Calculated properties

| crystal | symmetry | case | experiment | method | remark | result |
|---|---|---|---|---|---|---|
| CdHgZnS3 | P3m1 | - | - | PBE | - | hole mass (harmonic mean over directions) 0.180 m_e; shear modulus (Hill average) 19.67 GPa; Young's modulus (Hill average) 52.80 GPa; elastic constant C11 83.55 GPa; elastic constant C12 40.41 GPa |
| Ag4V2O7 | P-3m1, trigonal | - | - | PBE | - | hole mass (harmonic mean over directions) 1.866 m_e |
| C | Fd-3m, cubic | - | hole mass = 1.1 m_e (diamond, single crystal, 1e+16 carriers per cm³, 300 K, type IIb, p-type, optical) | r2SCAN | - | hole mass (harmonic mean over directions) 0.321 m_e |
| Al2PAs | P-4m2, tetragonal | on the lattice of Ga2PAs | - | LDA | - | hole mass (harmonic mean over directions) 0.290 m_e |
| Hf2ZrTiO8 | Cm, monoclinic | +3% uniaxial strain along [001] | - | PBE | - | hole mass (harmonic mean over directions) 2.679 m_e |
| FeOCl-type TiNBr | - | -0.75% biaxial strain in the (001) plane | - | LDA | doubtful | hole mass (harmonic mean over directions) 0.260 m_e |
| ScInMg2Al2O8 | Pm, monoclinic | at 3 GPa | - | PBE | doubtful | hole mass (harmonic mean over directions) 3.586 m_e |
| Ga3PAs2 | Cm, monoclinic | -1.2% uniaxial strain along [001] | - | rev-vdW-DF2 | - | hole mass (harmonic mean over directions) 0.093 m_e |
| β-SnS | Cmcm, orthorhombic | - | SnS (orthorhombic, Pnma): hole mass = 0.95 m_e (density-of-states) | r²SCAN+rVV10 | - | hole mass (harmonic mean over directions) 0.114 m_e |
| InF3 | Pm-3m, cubic | -3.6% biaxial strain in the (001) plane | - | PBEsol | doubtful | hole mass (harmonic mean over directions) 0.844 m_e |
| Ga2Al2B3As7 | I-4m2 | at 10 GPa | - | PBE+D3 | - | hole mass (harmonic mean over directions) 0.214 m_e |
| Sn2SbPCl2 | - | freestanding sheet, on the lattice of Sn2AsPCl2 | - | PBEsol | - | hole mass (harmonic mean over directions) 0.153 m_e |
| Pb7SeTe6 | C2/m, monoclinic | - | - | PBEsol | doubtful | hole mass (harmonic mean over directions) 0.109 m_e |
| SrLaGaO4 | I4mm, tetragonal | -1% uniaxial strain along [110] | - | WC | - | hole mass (harmonic mean over directions) 2.232 m_e; energy relative to the unstrained cell 0.805 meV/atom; uniaxial stress, positive in tension -1.978 GPa |
| CaCdCl4 | C2/m, monoclinic | - | - | PBEsol+D3 | doubtful | hole mass (harmonic mean over directions) 2.019 m_e |
| orthorhombic ZnSiN2 | Pna21 | - | - | r2SCAN | - | hole mass (harmonic mean over directions) 1.173 m_e |